According to DFT (r2SCAN), Li on Ta's site in amorphous Ta4N5 (mean over sites) (remark: not checked against measurements; a learned potential made the glass; only 2 sites gave a value; sites were chosen for an easy hop of the host's atom) has an impurity–vacancy binding energy with a neighboring V_Ta (positive values mean attraction) of -0.60 eV.
According to RPBE on r2SCAN geometries, substitutional Mg on the Ta site in amorphous TaN (site-averaged) (remark: not checked against measurements; a learned potential made the glass; only 2 sites gave a value; sites were chosen for an easy hop of the host's atom) has an impurity–vacancy binding energy with a neighboring V_Ta (positive values mean attraction) of 0.40 eV and a vacancy-assisted diffusion activation energy measured from the Ta self-diffusion value (difference of migration barriers, less the binding to the vacancy) of -2.05 eV.
According to PBEsol on r2SCAN geometries, substitutional Mg on the Ta site in amorphous Ta₄N₅ (site-averaged) (remark: not checked against measurements; a learned potential made the glass; some hops differ from the host atom's; only 2 sites gave a value; sites were chosen for an easy hop of the host's atom) has an impurity–vacancy binding energy with a neighboring V_Ta (positive values mean attraction) of -0.30 eV and a vacancy-assisted diffusion activation energy measured from the Ta self-diffusion value (difference of migration barriers, less the binding to the vacancy) of -0.74 eV.
At the PBEsol on r2SCAN geometries level, Ir on Ta's site in amorphous TaB2 (mean over sites) (remark: not checked against measurements; a learned potential made the glass; some hops differ from the host atom's; sites were chosen for an easy hop of the host's atom) shows an impurity–vacancy binding energy with a neighboring V_Ta (positive values mean attraction) of 0.02 eV and a vacancy-assisted diffusion activation energy measured from the Ta self-diffusion value (difference of migration barriers, less the binding to the vacancy) of -1.17 eV.
According to PBEsol on r2SCAN geometries, substitutional Re on the Ta site in amorphous Ta₂N (site-averaged) (remark: not checked against measurements; a learned potential made the glass; sites were chosen for an easy hop of the host's atom) has an impurity–vacancy binding energy with a neighboring V_Ta (positive values mean attraction) of -0.15 eV, a jump barrier into an adjacent tantalum vacancy of 0.45 eV and a vacancy-assisted diffusion activation energy measured from the Ta self-diffusion value (difference of migration barriers, less the binding to the vacancy) of -0.08 eV.
According to RPBE on r2SCAN geometries, substitutional Li on the Ta site in amorphous TaN (site-averaged) (remark: not checked against measurements; a learned potential made the glass; some hops differ from the host atom's; only 2 sites gave a value; sites were chosen for an easy hop of the host's atom) has an impurity–vacancy binding energy with a neighboring V_Ta (positive values mean attraction) of 0.11 eV and a vacancy-assisted diffusion activation energy measured from the Ta self-diffusion value (difference of migration barriers, less the binding to the vacancy) of -1.83 eV.
At the RPBE on r2SCAN geometries level, substitutional Al on the Ta site in amorphous Ru₃₇Ta₃₇N₂₆ (site-averaged) (remark: not checked against measurements; a learned potential made the glass; only 2 sites gave a value; sites were chosen for an easy hop of the host's atom) shows an impurity–vacancy binding energy with a neighboring V_Ta (positive values mean attraction) of 0.20 eV, a jump barrier into an adjacent tantalum vacancy of 0.58 eV and a vacancy-assisted diffusion activation energy measured from the Ta self-diffusion value (difference of migration barriers, less the binding to the vacancy) of -1.12 eV.
At the DFT (r2SCAN) level, Mo on Ta's site in amorphous Ta4N (mean over sites) (remark: not checked against measurements; a learned potential made the glass; some hops differ from the host atom's; sites were chosen for an easy hop of the host's atom) shows an impurity–vacancy binding energy with a neighboring V_Ta (positive values mean attraction) of -0.13 eV and a vacancy-assisted diffusion activation energy measured from the Ta self-diffusion value (difference of migration barriers, less the binding to the vacancy) of 0.43 eV.
According to PBEsol on r2SCAN geometries, substitutional Na on the Ta site in amorphous Ta₅₀C₂₅N₂₅ (site-averaged) (remark: not checked against measurements; a learned potential made the glass; only 1 site gave a value; sites were chosen for an easy hop of the host's atom) has an impurity–vacancy binding energy with a neighboring V_Ta (positive values mean attraction) of -0.17 eV, a jump barrier into an adjacent tantalum vacancy of 0.46 eV and a vacancy-assisted diffusion activation energy measured from the Ta self-diffusion value (difference of migration barriers, less the binding to the vacancy) of -1.15 eV.
According to RPBE on r2SCAN geometries, substitutional Si on the Ta site in amorphous Ta₇₅Si₂₅ (site-averaged) (remark: not checked against measurements; a learned potential made the glass; sites were chosen for an easy hop of the host's atom) has an impurity–vacancy binding energy with a neighboring V_Ta (positive values mean attraction) of 0.08 eV, a jump barrier into an adjacent tantalum vacancy of 0.35 eV and a vacancy-assisted diffusion activation energy measured from the Ta self-diffusion value (difference of migration barriers, less the binding to the vacancy) of -0.09 eV.
At the PBEsol on r2SCAN geometries level, substitutional P on the Ta site in amorphous TaN (site-averaged) (remark: not checked against measurements; a learned potential made the glass; some hops don't start from their lowest state; some hops differ from the host atom's; sites were chosen for an easy hop of the host's atom) shows an impurity–vacancy binding energy with a neighboring V_Ta (positive values mean attraction) of 0.19 eV and a vacancy-assisted diffusion activation energy measured from the Ta self-diffusion value (difference of migration barriers, less the binding to the vacancy) of -1.33 eV.
At the PBEsol on r2SCAN geometries level, substitutional Ti on the Ta site in amorphous TaN (site-averaged) (remark: not checked against measurements; a learned potential made the glass; sites were chosen for an easy hop of the host's atom) shows an impurity–vacancy binding energy with a neighboring V_Ta (positive values mean attraction) of -0.03 eV, a jump barrier into an adjacent tantalum vacancy of 1.15 eV and a vacancy-assisted diffusion activation energy measured from the Ta self-diffusion value (difference of migration barriers, less the binding to the vacancy) of -0.45 eV.
According to PBEsol on r2SCAN geometries, substitutional Zn on the Ta site in amorphous TaN (site-averaged) (remark: not checked against measurements; a learned potential made the glass; some hops differ from the host atom's; only 2 sites gave a value; sites were chosen for an easy hop of the host's atom) has an impurity–vacancy binding energy with a neighboring V_Ta (positive values mean attraction) of -0.05 eV.
At the RPBE on r2SCAN geometries level, substitutional Si on the Ta site in amorphous Cu₅₀Ta₅₀ (site-averaged) (remark: not checked against measurements; a learned potential made the glass; only 1 site gave a value; sites were chosen for an easy hop of the host's atom) shows an impurity–vacancy binding energy with a neighboring V_Ta (positive values mean attraction) of -0.33 eV and a jump barrier into an adjacent tantalum vacancy of 0.46 eV.
According to RPBE on r2SCAN geometries, substitutional Sn on the Ta site in amorphous Ta₇₅Si₂₅ (site-averaged) (remark: not checked against measurements; a learned potential made the glass; only 2 sites gave a value; sites were chosen for an easy hop of the host's atom) has an impurity–vacancy binding energy with a neighboring V_Ta (positive values mean attraction) of 0.30 eV.
At the DFT (r2SCAN) level, substitutional Na on the Ta site in amorphous Ru₅₀Ta₅₀ (site-averaged) (remark: not checked against measurements; a learned potential made the glass; some hops differ from the host atom's; only 1 site gave a value; sites were chosen for an easy hop of the host's atom) shows an impurity–vacancy binding energy with a neighboring V_Ta (positive values mean attraction) of 0.21 eV.
At the PBEsol on r2SCAN geometries level, substitutional P on the Ta site in amorphous Ta₄N₅ (site-averaged) (remark: not checked against measurements; a learned potential made the glass; some hops differ from the host atom's; only 2 sites gave a value; sites were chosen for an easy hop of the host's atom) shows an impurity–vacancy binding energy with a neighboring V_Ta (positive values mean attraction) of 0.56 eV and a vacancy-assisted diffusion activation energy measured from the Ta self-diffusion value (difference of migration barriers, less the binding to the vacancy) of -0.63 eV.
At the PBEsol on r2SCAN geometries level, substitutional Ir on the Ta site in amorphous Ta₅₀Si₂₀N₃₀ (site-averaged) (remark: not checked against measurements; a learned potential made the glass; sites were chosen for an easy hop of the host's atom) shows an impurity–vacancy binding energy with a neighboring V_Ta (positive values mean attraction) of 0.05 eV, a jump barrier into an adjacent tantalum vacancy of 1.13 eV and a vacancy-assisted diffusion activation energy measured from the Ta self-diffusion value (difference of migration barriers, less the binding to the vacancy) of -0.65 eV.
At the PBEsol on r2SCAN geometries level, Cu on Ta's site in amorphous Cu50Ta50 (mean over sites) (remark: not checked against measurements; a learned potential made the glass; only 2 sites gave a value; sites were chosen for an easy hop of the host's atom) shows an impurity–vacancy binding energy with a neighboring V_Ta (positive values mean attraction) of -0.27 eV and a jump barrier into an adjacent tantalum vacancy of 0.39 eV.
At the RPBE on r2SCAN geometries level, substitutional Ag on the Ta site in amorphous TaC (site-averaged) (remark: not checked against measurements; a learned potential made the glass; some hops differ from the host atom's; some hops don't start from their lowest state; sites were chosen for an easy hop of the host's atom) shows an impurity–vacancy binding energy with a neighboring V_Ta (positive values mean attraction) of 0.31 eV.
According to PBEsol on r2SCAN geometries, substitutional Ru on the Ta site in amorphous Cu₅₀Ta₅₀ (site-averaged) (remark: not checked against measurements; a learned potential made the glass; only 2 sites gave a value; sites were chosen for an easy hop of the host's atom) has an impurity–vacancy binding energy with a neighboring V_Ta (positive values mean attraction) of -0.49 eV and a jump barrier into an adjacent tantalum vacancy of 0.90 eV.
According to RPBE on r2SCAN geometries, substitutional Nb on the Ta site in amorphous Ta₂N (site-averaged) (remark: not checked against measurements; a learned potential made the glass; sites were chosen for an easy hop of the host's atom) has an impurity–vacancy binding energy with a neighboring V_Ta (positive values mean attraction) of 0.06 eV, a jump barrier into an adjacent tantalum vacancy of 0.59 eV and a vacancy-assisted diffusion activation energy measured from the Ta self-diffusion value (difference of migration barriers, less the binding to the vacancy) of -0.14 eV.
According to PBEsol on r2SCAN geometries, substitutional Zr on the Ta site in amorphous Ta₄N₅ (site-averaged) (remark: not checked against measurements; a learned potential made the glass; sites were chosen for an easy hop of the host's atom) has an impurity–vacancy binding energy with a neighboring V_Ta (positive values mean attraction) of 0.11 eV, a jump barrier into an adjacent tantalum vacancy of 0.93 eV and a vacancy-assisted diffusion activation energy measured from the Ta self-diffusion value (difference of migration barriers, less the binding to the vacancy) of -0.21 eV.
According to PBEsol on r2SCAN geometries, substitutional In on the Ta site in amorphous Ta₂N (site-averaged) (remark: not checked against measurements; a learned potential made the glass; only 1 site gave a value; sites were chosen for an easy hop of the host's atom) has an impurity–vacancy binding energy with a neighboring V_Ta (positive values mean attraction) of 0.92 eV.